Zr2WGe6 [C222] (+4.5% shear strain between [100] and [010]) was studied in PET-OMat-S (machine-learned potential), where its strain-induced change in total energy equals 9.522 meV atom⁻¹ and its shearing stress equals 3.903 GPa.

Within MEAM (force field), Fe1 Ni1 [#166] (ε_[11-20] = +1%, uniaxial) is found to have a strain-induced change in total energy of 0.710 meV atom⁻¹ and a uniaxial stress σ (positive in tension) of 1.929 GPa.

Within MACE-MPA-0 (machine-learned potential), K3 Nb1 O8 [#121] (+2.4% biaxial strain parallel to (100)) is found to have a strain-induced change in total energy of 3.192 meV atom⁻¹ and a mean in-plane normal stress in the tension-positive convention of 1.271 GPa.

Within DFT-PBE, Cd1 S1 [#194] (+3% biaxial strain parallel to (11-20)) is found to have a strain-induced change in total energy of 11.09 meV atom⁻¹ and a mean in-plane normal stress in the tension-positive convention of 2.767 GPa.

Co1 Fe1 Ni1 Pt1 [#47] (+1.6% biaxial strain in (010), no Poisson relaxation) was studied in PET-OMat-S (machine-learned potential), where its strain-induced change in total energy equals 8.016 meV atom⁻¹ and its mean in-plane normal stress in the tension-positive convention equals 6.250 GPa.

A free-standing 2D crystal of Mo1 S1 Se1 (in-plane εxx = εyy = +2%) was studied in DFT-PBE, where its strain-induced change in total energy equals 10.25 meV atom⁻¹ and its mean normal membrane stress (tension positive) equals 2.742 N/m.

Within GFN1-xTB (tight binding), ε-Ti2N (ε_[100] = -3%, uniaxial) is found to have a strain-induced change in total energy of -88.86 meV atom⁻¹ and a uniaxial stress σ (positive in tension) of 4.560 GPa.

Within PET-OMat-S+D3(BJ) (machine-learned potential), AlBNAs [P-6m2] (+1% uniaxial strain along [11-20]) is found to have a strain-induced change in total energy of 1.515 meV atom⁻¹ and a uniaxial stress σ (positive in tension) of 3.255 GPa.

Co1 Pd1 Si2 [#4] (-4.5% biaxial strain parallel to (001)) was studied in PET-OMat-S (machine-learned potential), where its strain-induced change in total energy equals 25.17 meV atom⁻¹ and its mean in-plane normal stress in the tension-positive convention equals -6.221 GPa.

Within PBE+D3(BJ), Br2 Nb1 Se2 [#12] (+3.6% biaxial strain parallel to (001)) is found to have a strain-induced change in total energy of 19.88 meV atom⁻¹ and a mean in-plane normal stress in the tension-positive convention of 3.306 GPa.

Within r²SCAN+rVV10, Pb4 S2 Se1 Te1 [#6] (+2.25% biaxial strain parallel to (100)) is found to have a strain-induced change in total energy of 5.624 meV atom⁻¹ and a mean in-plane normal stress in the tension-positive convention of 1.323 GPa.

Co1 Fe4 Ni4 Pt1 [#6] (+4.5% biaxial strain in (001), no Poisson relaxation) was studied in MACE-MPA-0 (machine-learned potential), where its strain-induced change in total energy equals 57.36 meV atom⁻¹ and its mean in-plane normal stress in the tension-positive convention equals 15.22 GPa.

As1 In3 P2 [#8] (-2% biaxial strain parallel to (001)) was studied in PET-OMat-S+D3(BJ) (machine-learned potential), where its strain-induced change in total energy equals 7.678 meV atom⁻¹ and its mean in-plane normal stress in the tension-positive convention equals -2.368 GPa.

Hf2ZrNbO8 [Pmm2] (-1.2% uniaxial strain along [001]) was studied in MACE-MPA-0 (machine-learned potential), where its strain-induced change in total energy equals 1.527 meV atom⁻¹ and its uniaxial stress σ (positive in tension) equals -3.671 GPa.

In1 N1 P1 Sb1 [#156] (+2% biaxial strain in (0001), no Poisson relaxation) was studied in PBE+D3(BJ), where its strain-induced change in total energy equals 10.93 meV atom⁻¹ and its mean in-plane normal stress in the tension-positive convention equals 3.795 GPa.

In3 O6 Ti1 [#146] (ε_[11-20] = +1.2%, uniaxial) was studied in SevenNet-l3i5 (machine-learned potential), where its strain-induced change in total energy equals 0.793 meV atom⁻¹ and its uniaxial stress σ (positive in tension) equals 1.669 GPa.

Within DFT-PBE, Ge7 Pb1 [#156] (ε_[1-100] = +2.4%, uniaxial) (remark: doubtful) is found to have a strain-induced change in total energy of 3.816 meV atom⁻¹.

Within MACE-MPA-0 (machine-learned potential), InAl3O6 [R3] (+2.4% biaxial strain in the (0001) plane, other dimensions held) is found to have a strain-induced change in total energy of 17.75 meV atom⁻¹ and a mean in-plane normal stress in the tension-positive convention of 11.46 GPa.

RuCoAl [Cmcm] (+3% biaxial strain in the (001) plane) was studied in DFT-PBEsol (remark: doubtful), where its strain-induced change in total energy equals 25.39 meV atom⁻¹.

N2 O1 Ti2 [#36] (ε_[100] = -4.5%, uniaxial) was studied in vdW-DF, where its strain-induced change in total energy equals 10.66 meV atom⁻¹ and its uniaxial stress σ (positive in tension) equals -4.249 GPa.

Within DFT-PBEsol, Hf1 O6 Zr2 [#5] (+2.4% strain along the [100] axis, no transverse cell relaxation) is found to have a strain-induced change in total energy of 3.467 meV atom⁻¹ and a uniaxial stress σ (positive in tension) of 2.141 GPa.

Within GFN1-xTB (tight binding), As6 Ga7 Sb1 [#119] (+0.8% biaxial strain parallel to (001)) is found to have a strain-induced change in total energy of 0.785 meV atom⁻¹ and a mean in-plane normal stress in the tension-positive convention of 0.618 GPa.

N8 Te1 W1 Zn6 [#6] (ε_[001] = +1.2%, uniaxial) was studied in DFT-PBEsol, where its strain-induced change in total energy equals 0.955 meV atom⁻¹ and its uniaxial stress σ (positive in tension) equals 2.183 GPa.

Within DFT-PBE, high-temperature clinoenstatite (MgSiO3) (-0.75% biaxial strain parallel to (001)) is found to have a strain-induced change in total energy of 0.733 meV atom⁻¹ and a mean in-plane normal stress in the tension-positive convention of -1.353 GPa.